| Compound | Space group | Theory | Remark | Result |
|---|---|---|---|---|
| Ti2Fe4Al3 | R-3m | PBEsol | - | E_f -0.3 eV/atom |
| Tb2NiGa4Ge2 | I4/mmm | r2SCAN | 4f moments left out | net spin moment 0.0 μB per atom |
| V3AlC2 | P63/mmc | r2SCAN+DMFT at 600 K with a fixed double counting, paramagnetic | - | E_g (DMFT, paramagnetic) 0.0 eV; m*/m_DFT from DMFT 1.20; DMFT instantaneous local magnetic moment 1.748 Bohr magnetons; long-lived local magnetic moment (DMFT) 0.10 Bohr magnetons |
| Ti2V2C3 | R-3m | r2SCAN | - | E_f -0.8 eV/atom |